Simulation summary

Compound & Symmetry & Case & Functional & Result \\
\hline
Te4 Ti5 & #87 & bromine on the tellurium site, 1 out of 12 & r2SCAN & substitution energy 0.47 eV \\
Cr4 Mo2 V3 & #164 & (10-10) facet, thickness t = 14.4 Å & N12 & work function 3.64 eV \\
V3Se4 & P63/m & (0001) surface, 8.3 Å film & PBEsol & surface energy 0.94 J/m2 \\
MgTi2Mo & P4/mmm & - & PBEsol & lowest optical phonon at the zone centre (negative if imaginary) 130.2 cm⁻¹ \\